unmodified copper (100), ordered monolayer of the phosphonic acid C8H19O3P (R-PO(OH)2 → RPO3H* + ½ H2, R = octyl), 4.51 molecules/nm², 2 per cell | rev-vdW-DF2 (remark: not checked against measurements) | ΔE_rxn per molecule (vs uncoated surface + gas, negative if favourable): -2.33 eV | energy change per unit area on reaction of the gas with the uncoated surface (negative if energy is released): -10.5 eV/nm² | surface work function prior to functionalisation: 4.81 eV
surface-hydroxylated alpha-Al2O3(0001) with bridged OH groups at an areal density of 15.3 nm⁻², ordered monolayer of the aminosilane C10H17NSi (O-H* + R-SiMe2(NMe2) → O-SiMe2R* + HNMe2, R = phenyl), 3.41 molecules/nm², 2 per cell | optB88-vdW on rev-vdW-DF2 geometries (remark: not checked against measurements; includes a rearrangement of the surface) | ΔE_rxn per molecule (vs uncoated surface + gas, negative if favourable): 0.52 eV
clean Cu2O(111) surface, ordered monolayer of the alcohol C12H26O (R-OH → RO* + H*, R = dodecyl, H* on a surface anion), 4.84 molecules/nm², 3 per cell | optB88-vdW on rev-vdW-DF2 geometries (remark: not checked against measurements; a non-stoichiometric surface may be more stable; not every molecule is bonded to the surface; protons moved, so the layer isn't quite the equation's product; includes a rearrangement of the surface) | ΔE_rxn per molecule (vs uncoated surface + gas, negative if favourable): -2.42 eV
unmodified molybdenum (110), ordered monolayer of the amine C12H27N (R-NH2 → RNH2*, R = dodecyl), 3.58 molecules/nm², 1 per cell | optB88-vdW on rev-vdW-DF2 geometries (remark: not checked against measurements) | ΔE_rxn per molecule (vs uncoated surface + gas, negative if favourable): -2.47 eV
(-111) face of bare monoclinic HfO2, ordered monolayer of the phosphonic acid C11H25O4P (R-PO(OH)2 → RPO3H* + H*, R = 11-hydroxyundecyl, H* on a surface anion), 2.29 molecules/nm², 1 per cell | rev-vdW-DF2 (remark: not checked against measurements; protons moved, so the layer isn't quite the equation's product) | ΔE_rxn per molecule (vs uncoated surface + gas, negative if favourable): -4.40 eV | energy change per unit area on reaction of the gas with the uncoated surface (negative if energy is released): -10.1 eV/nm²
unmodified cobalt (0001), ordered monolayer of the phosphonic acid C12H27O3P (R-PO(OH)2 → RPO3H* + ½ H2, R = dodecyl), 3.81 molecules/nm², 1 per cell | BEEF-vdW on rev-vdW-DF2 geometries (remark: not checked against measurements) | ΔE_rxn per molecule (vs uncoated surface + gas, negative if favourable): -1.65 eV | surface work function prior to functionalisation: 5.14 eV
unmodified tungsten (110), ordered monolayer of the thiol C4H10S (R-SH → RS* + ½ H2, R = butyl), 3.54 molecules/nm², 1 per cell | BEEF-vdW on rev-vdW-DF2 geometries (remark: not checked against measurements) | ΔE_rxn per molecule (vs uncoated surface + gas, negative if favourable): -2.32 eV | surface work function prior to functionalisation: 5.05 eV
(001) face of bare monoclinic WO3, ordered monolayer of the amine C12H27N (R-NH2 → RNH2*, R = dodecyl), 3.69 molecules/nm², 2 per cell | rev-vdW-DF2 (remark: not checked against measurements) | ΔE_rxn per molecule (vs uncoated surface + gas, negative if favourable): -2.45 eV | energy change per unit area on reaction of the gas with the uncoated surface (negative if energy is released): -9.0 eV/nm²